Simulation summary

gas-phase dissociative electron attachment e⁻ + MoCpH(CO)3 → MoCp(CO)3⁻ + H by PBE0-D3(BJ)//ωB97X-D3(BJ) (remark: not checked against measurements) -> Eth (thermochemical, 0 K) 0.28 eV
single gas-phase pair of neutral Na atoms, lowest electronic state found, head-on collision, vs. center-of-mass energy by scalar-relativistic r²SCAN (remark: not checked against measurements) -> apsis of the collision at 1000 eV 0.3275 angstrom, apsis of the collision at 3000 eV 0.1954 angstrom
F at 6.9 atoms per nm² sandwiched by CsCl-type NiAl(110) on either side, stacking from bottom to top, close-packed rows parallel by r²SCAN (remark: an idealized interface; a lower structure may exist) -> net Bader charge per unit area of the F -6.9 e/nm²
loss of one O atom from adsorbed N2O to the Co(0001) surface, leaving N2* and O* by harmonic transition-state theory on RPBE//rev-vdW-DF2 (remark: the reactant is unbound in this method, so this means little) -> base-10 logarithm of the forward reaction rate constant in s⁻¹ at 200 °C 11.8, base-10 logarithm of the forward reaction rate constant in s⁻¹ at 300 °C 12.0, base-10 logarithm of the forward reaction rate constant in s⁻¹ at 400 °C 12.0
IGZO (space group No. 10), Au-for-Ga substitution (Au_Ga), cation-ordered cell, minimum-energy defect configuration for every charge state by HSE06 (remark: not checked against measurements) -> donor level (+1/0) above Ev 0.71 eV, pressure derivative of the (+1/0) level position above the valence-band maximum -7 meV/GPa, pressure coefficient of the depth of the (+1/0) charge transition level below the conduction band edge 30 meV/GPa
aqueous cleavage of the Si-O bond of Si(CH3)3-OSi(OH)3 (a cluster model of a silylated oxide or low-k film) by two HF, with 3 extra waters treated explicitly, 1 mol L⁻¹ preassembled etchant, direct pathway involving no adduct by ωB97M-V/SMD//B3LYP-D4 (remark: this method missed its lab check) -> free energy of the pre-reaction complex with respect to the isolated reactants at 25 °C 30.5 kJ mol⁻¹, Gibbs free energy of the transition state (Si–F formation, Si–O cleavage, 5 H transfers) relative to the separated reactants at 25 °C 90.9 kJ mol⁻¹, product-complex free energy at 25 °C, referenced to the free reactants 12.0 kJ mol⁻¹
α-quartz SiO2(10-10) with 7.6 vicinal silanols per nm², recoil ejection of OH from the surface, kick along the outward normal to the group OH as a whole, which has 1 O-Si bond to the surface and whose O lies 0.01 Å below the highest atom, 1.31 nm² cell at 0 K, one trajectory after a recoil of 7.778 eV by r²SCAN molecular dynamics -> OH kinetic energy perpendicular to the surface at 5.97 fs 5.99 eV, OH kinetic energy perpendicular to the surface at 13.09 fs 3.65 eV, OH kinetic energy perpendicular to the surface at 21.87 fs 2.00 eV, OH kinetic energy perpendicular to the surface at 33.87 fs 1.14 eV, OH kinetic energy perpendicular to the surface at 48.87 fs 0.77 eV, OH kinetic energy perpendicular to the surface at 66.87 fs 0.60 eV
Si vacancy near the heterointerface of Si0.5Ge0.5 coherently grown on Si(001), 0.7 Å from interface 1 into the Si, bonds to 1 Ge and 3 Si by r²SCAN (remark: one site in one model; one charge is only metastable; the same calculation in HSE06 missed its lab check) -> thermodynamic charge transition level ε(+2/+1) referenced to the Si0.5Ge0.5 valence band maximum -0.45 eV
isolated neutral B–Ge diatomic system, lowest state found, referenced to the free atoms by scalar-relativistic Hartree-Fock (remark: not checked against measurements) -> interaction energy at a separation of 1.4 Å 4.424 eV, interaction energy at a separation of 1.5 Å 1.609 eV, interaction energy at a separation of 1.6 Å -0.168 eV
a-Al2O3 (7.2 F/nm²), N atom (bonded to N) of intact adsorbed N2O, adsorbed at a surface density of 0.90 × 10¹⁴ per cm² by r²SCAN ΔSCF on r²SCAN+rVV10 geometries (remark: not checked against measurements; one small patch, and a learned potential made the glass; the surface is metastable, as it has a lower form) -> initial-state N 1s CLS vs N bonded to N in N2O(g) 2.20 eV
HfSiO4 (space group I41/amd), vacancy of Hf next to a vacancy of O, charge -3, spin 1/2, about Cs symmetry by HSE06 -> net spin magnetization summed over all Hf sites 0.06 electrons, net spin magnetization summed over all O sites 0.31 electrons, net spin magnetization summed over all Si sites 0.62 electrons
the 180° domain wall on (10-10) in wurtzite LiI, the zigzag inversion boundary IDB*, at +3% biaxial strain across the polar axis by r²SCAN+rVV10 (remark: not checked against measurements; small changes of the gap are unreliable) -> computed E_gap (of a single domain, on the supercell's k-mesh) 4.79 eV, computed E_gap (with the walls, on the supercell's k-mesh) 4.77 eV, ΔEv (relative to single domain) 0.02 eV, conduction band minimum relative to that of a single domain 0.00 eV
gaseous PtOCl2, name: dichlorooxoplatinum by ωB97M-V without VV10//ωB97X-D3(BJ) (remark: a ground state's spin is unsure) -> permanent dipole moment 0.19 D
gas-phase GeF4(PH3) fragmentation yielding GeF4 and PH3 by r²SCAN-D4//ωB97X-D3(BJ) (remark: not checked against measurements) -> bond dissociation energy at 0 K 0.17 eV
ZB indium phosphide, Mg-for-In substitution (Mg_In), charge -1, atom: P with 1 Mg at 2.51 Å and 3 In at 2.53 Å, 2.5 Å from the defect by r²SCAN ΔSCF (remark: such values missed their lab check, which had only other elements; one k-point can split like atoms by about 0.3 eV) -> P 2p binding energy shift with respect to the pristine bulk -0.59 eV, initial-state contribution to the P 2p core-level shift relative to the perfect crystal -0.69 eV, core-hole screening component of the phosphorus 2p XPS chemical shift vs. the defect-free crystal 0.10 eV
H12Si108 model of a-Si:H with 10% H, reaction Si-Si + H2O → Si-OH + H-Si of one molecule with one Si-Si bond, attack on Si bonded to 4 Si at one representative 2.34 Å bond, displacing Si bonded to 4 Si at 106°, 106° and 109° to the breaking bond by rev-vdW-DF2 on r²SCAN+rVV10 geometries (remark: the same calculation in r2SCAN+rVV10 missed its lab check on reaction energies; a learned potential made the glass; other bonds change too; some cells of the glass have a lower form) -> reaction energy ΔE referenced to the isolated molecule and the bare glass, negative if favorable 1.41 eV
amorphous MgSiO3, reaction Mg-O + HF → Mg-F + H-O of one molecule with one Mg-O bond, at one 2.35 Å bond picked as typical, with the attacked Mg bonded to 6 O, and the leaving O to 1 Si and 3 Mg at angles of 79°, 113° and 126° to the bond, in the product by r²SCAN+rVV10 (remark: a learned potential made the glass; other bonds change too; the molecule falls apart with no barrier) -> QTAIM charge of the attacked Mg center 1.71 e, Bader effective charge of the departing O atom -1.45 e, net Bader charge on the reacting molecule's F -0.87 e, AIM charge on the hydrogen atom being transferred 0.63 e
Nb5N6 (space group No. 193), relaxed using the r2SCAN functional by PBEsol + Boltzmann transport with a constant mean free path (remark: the same calculation in r2SCAN missed its lab check; a component's sign depends on the scattering that is assumed) -> ordinary RH at 295 K (H ∥ a, low-field limit, negative if electron-like) -6.92 ×10⁻¹⁰ m³/C, 295 K low-field ordinary Hall coefficient (B along c, electrons negative, holes positive) 1.06 ×10⁻¹⁰ m³/C, ordinary Hall coefficient R0 in the weak-field limit at 295 K, averaged over directions (negative for electron-like carriers) -4.26 ×10⁻¹⁰ m³/C
Ti/Ru(0001) (single adatom), adsorbed without reacting with the surface by RPBE (remark: the same calculation in r2SCAN+rVV10 missed its lab check) -> adatom binding energy Eb, free-atom reference (positive = bound) 5.61 eV
H-covered Si0.5Ge0.5(100)-(2×1) in which both atoms of every dimer carry one H each, reaction Si-H* + PH3 → Si-PH2* + H2, surface cell area 1.22 nm² by ωB97M-V//r²SCAN+rVV10 (remark: r2SCAN+rVV10 missed its lab check on barriers; one random arrangement of the alloy) -> activation energy Ea referenced to the adsorbed state 2.58 eV, ETS − E(separated reactants) 2.28 eV
the gas-phase dissociation ZrCl2(OEt)⁻ → ZrCl2⁻ + OEt by ωB97M-V//ωB97X-D3(BJ) (remark: not checked against measurements; a structure keeps a stray imaginary mode) -> dissociation energy at 0 K 4.62 eV
clean Ge(001)-2×1, reaction Si2H6(g) → SiH3* + SiH3* (dissociative adsorption; the two halves go to the two atoms of one dimer) at whichever two nearby dimer atoms give the lowest path (bare Ge and bare Ge), 2.56 nm² cell by transition-state theory on HSE06-D3(BJ)//r²SCAN+rVV10 (remark: r2SCAN+rVV10 missed its lab check on barriers; a lower path may exist) -> log10 of the rate in s⁻¹ per unoccupied site for gas-phase reactant at 1 Torr crossing the barrier at 300 °C -0.9, log10 of the rate in s⁻¹ per unoccupied site for gas-phase reactant at 1 Torr crossing the barrier at 400 °C -0.4, log10 of the rate in s⁻¹ per unoccupied site for gas-phase reactant at 1 Torr crossing the barrier at 500 °C -0.1, log10 of the rate coefficient in s⁻¹ for crossing the barrier out of the adsorbed state at 300 °C 3.8, log10 of the rate coefficient in s⁻¹ for crossing the barrier out of the adsorbed state at 400 °C 5.1, log10 of the rate coefficient in s⁻¹ for crossing the barrier out of the adsorbed state at 500 °C 6.1
HCl adsorbate on a Ni/Si-terminated NiSi(010) slab (bulk axes b < a < c) by rev-vdW-DF2 (remark: this method missed its lab check) -> adsorption energy, with more negative values meaning stronger binding -0.23 eV
Zr single atom on a free-standing 1H-MoS2 monolayer with a single O-for-S substitution in the top S layer, adsorbed from above by r²SCAN+rVV10 -> Zr Bader charge 1.70 e, Hirshfeld spin moment of Zr 0.57 Bohr magnetons, total spin moment M_tot 2 Bohr magnetons, nearest-neighbour Zr–O distance 1.90 angstrom, nearest-neighbour Zr–S distance 2.50 angstrom, nearest-neighbour Zr–Mo distance 2.69 angstrom
fluorinated beta-Ga2O3(010), 11.6 F/nm², ligand transfer F* + Al(C2H5)3 → C2H5* + AlF(C2H5)2, which hands C2H5 to a top Ga atom (originally bonded to 3 F and 2 O), 1.37 nm² supercell by rev-vdW-DF2//r²SCAN+rVV10 (remark: not checked against measurements; a ligand has nearly transferred in the adsorbed state; the surface is metastable, as it has a lower form) -> pre-reaction adsorption energy, negative for a bound state -2.43 eV
reaction 3 RhF6(g) + 17/2 SiH3N(CH3)2(g) → Rh3Si4(s) + 9/2 SiF4(g) + 17/2 HN(CH3)2(g) + 17/2 H2(g) by rev-vdW-DF2 (remark: this method missed its lab check, putting depositions too far uphill) -> E_elec(products) − E_elec(reactants) -48.40 eV, reaction free energy at 200 °C with each gas at 1 bar -53.27 eV, reaction free energy at 300 °C with each gas at 1 bar -54.34 eV, reaction free energy at 400 °C with each gas at 1 bar -55.40 eV
SrF2 (111), reaction Sr* + F* + Hacnac(g) → Sr(acnac)* + HF(g) (acnac = 4-iminopent-2-en-2-olate) at a top Sr atom (originally bonded to 7 F), 1.29 nm² supercell by rev-vdW-DF2//r²SCAN+rVV10 (remark: not checked against measurements) -> reaction energy of the ligand's uptake 0.97 eV
gas-phase EI fragmentation Si2Br6 + e⁻ → [SiBr3SiBr2]⁺ + Br + 2e⁻, parent molecule: hexabromodisilane by PBE0-D3(BJ)//ωB97X-D3(BJ) (remark: not checked against measurements) -> Eth (thermochemical, 0 K) 11.10 eV
gaseous In(OiPr), name: isopropoxoindium by ωB97X-D3(BJ) -> In–O distance 2.019 angstrom
P21/c monoclinic phase of ZrO2 with Mg dopants at 3.12% of cation sites and charge-neutralizing O vacancies at 1.56% of sites, Zr31MgO63 SQS supercell, one configuration, matched to the polar phase's (001) plane at +3% biaxial strain, own lowest-energy orientation by HSE06 on r²SCAN+rVV10 geometries (remark: not checked against measurements) -> computed E_gap (counting any defect levels) 5.11 eV
(0001) surface of β-Si3N4 with 6.0 OH and 6.0 NH groups per square nanometre, reaction O-H* + Ru(tmm)(CO)3 → O-Ru(CO)3(tmm·H)* (Ru(tmm)(CO)3 = tricarbonyl(trimethylenemethane)ruthenium) at a full inhibitor layer of bis(dimethylamino)dimethylsilane (bound by SiMe2(NMe2)2 + H* → SiC4H12N* + C2H7N; 2.0 per nm²), 1.50 nm² periodic slab, gas held at 10 Pa by transition-state theory on r²SCAN+rVV10 (remark: not checked against measurements; a structure isn't fully relaxed; from a constrained structure, not a true saddle; the slab has a lower form; with estimated vibrations) -> log10(ν / s⁻¹) of the reaction out of the adsorbed state at 250 °C 12.9, lg(k/s⁻¹) for the reaction starting from the adsorbed state, 250 °C -24.6
amorphous In-Ga-Zn oxide (In:Ga:Zn = 5:1:3), O atom (bonded to 4 In at 2.18 to 2.47 Å), defect-free, quenched sample 1 by LAK on r²SCAN geometries (remark: such values missed their lab check; a learned potential made the glass) -> ¹⁷O NMR quadrupolar coupling parameter C_Q 2.52 MHz